compound  system  functional  remark  energy relative to 0.5 perovskite SrTiO3 + 0.5 perovskite SrSnO3 [meV per formula unit]
a (111) superlattice of perovskite SrTiO3 and SrSnO3  2 and 2 cation planes in turn, stress-free  LDA  not checked against measurements  51.7